Compound; Case; Theory; Remark; Result
methyl-terminated OSG (SiCOH) with Me/Si ≈ 0.67 (Si27C18O45H54 cell); one triplet O2 molecule, at the TS, bottleneck of one cell, d(center–nearest atom) = 1.75 Å in the unperturbed host, guest–host d_min = 2.57 Å for O···H; r2SCAN+rVV10; "the glass is a bond-switching model; the search can miss sites where the gas takes an electron or reacts; what the saddle joins is unconfirmed; the top is approximate, as no saddle converged"; "Bader charge of the molecule -0.02 e; share of the free molecule's spin that stays on it 0.99; bond length in the molecule 1.224 Å; largest displacement of an atom of the glass 1.12 Å; strain energy of the glass 0.09 eV"
SiO2 glass of ordinary density modelled by the bond-switching method; one CO molecule, transition state with closest guest–host pair C···O at 2.57 Å, in one cell's bottleneck, bounded by a ring of 7 Si plus 7 O and centred 2.36 Å from the nearest atom of the glass without the guest; r2SCAN+rVV10; the glass is a bond-switching model; "Bader charge of the molecule -0.02 e; bond length in the molecule 1.140 Å; largest displacement of an atom of the glass 0.17 Å; strain energy of the glass 0.13 eV"
borophosphosilicate glass with three B and two P to 14 Si (modelled as Si28B6P4O75); one NH3 molecule, at one cell's lowest site, centred 2.2 Å from the nearest atom of the undisturbed glass, closest contact N to B 1.69 Å, at rest; r2SCAN+rVV10; "the glass is a bond-switching model; a structure isn't fully relaxed"; "Bader charge of the molecule 0.08 e; longest bond length in the molecule 1.026 Å; largest displacement of an atom of the glass 0.45 Å; strain energy of the glass 1.37 eV"